ScLuTe$_2$BrCl in Pmm2, No. 25, (001)-plane biaxial strain: +3%, cell clamped out of plane / HSE06+D3 / mean distance to the nearest neighbour 2.772 Å / shortest distance from Lu to its first shell of neighbours 2.772 Å / longest distance from Lu to its first shell of neighbours 3.046 Å
Sc2S2O6ClF in Pm / r2SCAN meta-GGA / static permittivity 8.1
ZnAu$_2$Sc in Fm-3m, No. 225 / HISS / theoretical band gap 0.00 eV
In$_2$AgNaS$_4$ in I-4, No. 82 / vdW-DF3-opt2 / hole mass (harmonic mean over directions) 0.477 m_e
MgSc3Pt2 in P4/mmm / HISS / bulk modulus 95 GPa
PtTeCl2 in P21/m / DSH / theoretical band gap 2.38 eV
MgCaK$_2$As$_2$ in P-4m2, No. 115 / DFT (PBEsol) / energy of formation -0.76 eV per atom
Zn$_2$BeSTe$_2$ in P6$_3$mc, No. 186, (11-20)-plane biaxial strain: +1.5% / SCAN / theoretical smallest direct gap 0.688 eV
Y4AsSb3 in Cmmm / r2SCAN meta-GGA / density of states within about 0.4 eV of the Fermi level 0.122 states/eV per atom
WMoO6 in R3m / HSE06 hybrid DFT (remark: without LO-TO splitting) / top optical phonon 1092 cm⁻¹
V$_4$NbHf in F-43m, No. 216 / r2SCAN+D3(BJ)-ATM / density of states within about 0.2 eV of the Fermi level 1.859 states/eV per atom
La2CdSi in Fm-3m / BLYP / energy of formation -0.40 eV per atom